Computed values

Task: estimate the DFT-PBEsol result for KSrMg4 (F-43m).
Answer: bulk modulus K 22 GPa

Task: estimate the DFT-PBEsol result for Si$_{3}$Sn (#156).
Answer: atomic volume 23.2 Å^3/atom

Q: What does DFT-PBEsol give for CaCo$_{2}$PSi (#107)?
A: The atomic volume is 13.9 Å^3/atom.

Q: What does DFT-r2SCAN give for AlB2P3 (P3m1) (-1.5% uniaxial strain along [0001]) (remark: without LO-TO splitting)?
A: The highest Γ-point phonon frequency is 782 1/cm.

Task: estimate the SOGGA11 result for SrMoSe4 (I41/a) (remark: doubtful: it includes the strain energy of another functional's geometry).
Answer: heat of formation -0.54 eV/atom

Q: What does DFT-r2SCAN give for CuTi$_{5}$ (#65)?
A: The electronic DOS in a window of about ±0.2 eV centered on the Fermi energy is 1.412 states/eV per atom, the Drude ħω_p (rms average over x, y and z) is 3.066 eV and the ρ × λ (directional average) is 12.01 10⁻¹⁶ Ω m².

Task: estimate the r²SCAN+D3(BJ) result for HfSSe (#156) (-2% biaxial strain in the (0001) plane).
Answer: frequency of the lowest Γ-point optical mode (negative values denote imaginary frequencies) 14.96 1/cm

Task: estimate the SCAN result for CaGe$_{2}$In$_{2}$ (#164).
Answer: atomic volume 24.9 Å^3/atom